First-principles data

harmonic transition-state theory on rev-vdW-DF2 predicts that the reaction Ru(hfac)2(CO)2* + O* → Ru(CF3C(O)CC(CF3)O)(hfac)(CO)2* + OH* on Ru(0001) precovered with 5.0 O per nm² (1.59 nm² cell, hfac: hexafluoroacetylacetonate) (remark: this method missed its lab check on clean surfaces' barriers; may be too fast, as any rise to the separated fragments isn't counted) has a lg(k_f/s⁻¹) at 200 °C, site-normalised, unit coverages of -6.2, a lg(k_f/s⁻¹) at 300 °C, site-normalised, unit coverages of -2.8 and a lg(k_f/s⁻¹) at 400 °C, site-normalised, unit coverages of -0.4. harmonic transition-state theory on rev-vdW-DF2 predicts that the breakup of surface-bound Ir(CH2CHCH2)(CO)3 into adsorbed Ir(CO)3 and CH2CHCH2 fragments on the (111) face of iridium already carrying 5.6 CO per square nanometer (slab cell with a surface area of 1.61 nm²) (remark: this method missed its lab check on clean surfaces' barriers; a bond is so stretched that an adsorbate may be little more than its pieces; a ligand is bound by another atom than usual; an adsorbed state may be short-lived; the barrier may be far too high, as the path may not begin at the reactant's lowest pose; may be too fast, as any rise to the separated fragments isn't counted) has a log10 of the rate constant of the forward reaction in s⁻¹ at 200 °C of 0.7, a log10 of the rate constant of the forward reaction in s⁻¹ at 300 °C of 2.9 and a log10 of the rate constant of the forward reaction in s⁻¹ at 400 °C of 4.4.